With PBEsol, we obtain for tetragonal PdAu12Ag3 in P4/mmm a density of states within about 0.4 eV of the Fermi level of 0.315 states/eV per atom.
Calculations on a Cr substitutional on Mo (Cr_Mo) (next to 4 S and 2 Se) in triclinic Ta2Mo3S5Se5 in P1 (site fraction 1/6) with vdW-DF2 yield a density of states within about 0.4 eV of the Fermi level of 0.428 states/eV per atom.
Calculations on monoclinic TiCu5Au4 in C2/m with r2SCAN yield a density of states within about 0.4 eV of the Fermi level of 0.372 states/eV per atom.
With HSE12s, we obtain for a neutral Sn-on-Se antisite (site 4 of 6) in a sheet of TiSnSSe3 (36-atom cell) a density of states within about 0.4 eV of the Fermi level of 0.195 states/eV per atom.
With r2SCAN, we obtain for Ta substituting for Ti in TiNbCo4Al2 in P-4m2 (1 in 4) a density of states within about 0.4 eV of the Fermi level of 0.785 states/eV per atom.
Calculations on a Co substitutional on Si (Co_Si) in Mn5Si3-type Y5Si3 (site fraction 1/12) with r2SCAN yield a density of states within about 0.4 eV of the Fermi level of 0.628 states/eV per atom.
Calculations on neutral antisite Ru on the Hf sublattice (Ru_Hf) (14-fold site) in hexagonal Hf6RuIn2 in P-62m (periodic cell with 27 atoms) with r2SCAN yield a density of states within about 0.4 eV of the Fermi level of 0.767 states/eV per atom.
With PBEsol, we obtain for a Sb substitutional on Si (Sb_Si) (next to 5 Si, 4 Ta and 1 W) in monoclinic TaWSi4 in C2/m (site fraction 1/24) a density of states within about 0.4 eV of the Fermi level of 0.244 states/eV per atom.
With optB88-vdW, we obtain for Na substituting for Mo in Mo in Im-3m (1 in 32) (remark: doubtful) a density of states within about 0.4 eV of the Fermi level of 0.621 states/eV per atom.
With PBEsol, we obtain for a Mo substitutional on W (Mo_W) in hexagonal NbW3CN3 in P-6m2 (site fraction 1/9) a density of states within about 0.4 eV of the Fermi level of 0.347 states/eV per atom.
With r2SCAN, we obtain for a neutral As-site vacancy (V_As) in orthorhombic GaAlNAs in P2221 (periodic cell with 32 atoms) a density of states within about 0.4 eV of the Fermi level of 0.134 states/eV per atom.
With r2SCAN, we obtain for a Si substitutional on As (Si_As) in tetragonal LaRhAsO in P4/nmm (site fraction 1/8) a density of states within about 0.4 eV of the Fermi level of 0.400 states/eV per atom.
With HSEsol, we obtain for cubic Ta2Fe6B in Fm-3m a density of states within about 0.4 eV of the Fermi level of 0.746 states/eV per atom, a spin polarisation near the Fermi level of -43.47 % and a largest spin moment on one atom of 2.174 μB.
Calculations on a neutral C interstitial in ZrNb2N3 in R32 (48-atom cell) with HSE06 yield a density of states within about 0.4 eV of the Fermi level of 0.257 states/eV per atom.
With HSE06, we obtain for a W substitutional on Mo (W_Mo) in tetragonal Nb2MoCu in P4/mmm (site fraction 1/8) a density of states within about 0.4 eV of the Fermi level of 0.613 states/eV per atom.
Calculations on monoclinic Sn2TiS4TeSe in Cm with vdW-DF-C09 yield a density of states within about 0.4 eV of the Fermi level of 0.230 states/eV per atom.
With r2SCAN, we obtain for VFe14Ir in Cmmm (remark: doubtful) a density of states within about 0.4 eV of the Fermi level of 0.585 states/eV per atom, a spin polarisation near the Fermi level of -38.94 % and a largest spin moment on one atom of 2.795 μB.
With PBEsol, we obtain for CaYLi2Pb2 in C2/m a density of states within about 0.4 eV of the Fermi level of 0.406 states/eV per atom.
With r²SCAN+D3(BJ)+SOC, we obtain for rhombohedral Sc4Ag2CuAl in R-3m a density of states within about 0.4 eV of the Fermi level of 0.752 states/eV per atom.
With r2SCAN, we obtain for monoclinic CdAg5Al10 in Cm (widely separated impurity pair) a density of states within about 0.4 eV of the Fermi level of 0.321 states/eV per atom.
Calculations on cubic UAgCu4 in F-43m with LDA (remark: not the ground state) yield a density of states within about 0.4 eV of the Fermi level of 1.568 states/eV per atom, a spin polarisation near the Fermi level of 67.13 % and a largest spin moment on one atom of 1.223 μB.
Calculations on a neutral Ru-on-La antisite in La2RuPd in Fm-3m (32-atom cell) with r²SCAN+SOC yield a density of states within about 0.4 eV of the Fermi level of 0.640 states/eV per atom.
Calculations on orthorhombic Hf10MoWCu4 in Cmmm with LDA yield a density of states within about 0.4 eV of the Fermi level of 0.988 states/eV per atom.
With SOGGA, we obtain for TiSn2TaS8 in P2/m (remark: doubtful) a density of states within about 0.4 eV of the Fermi level of 0.275 states/eV per atom.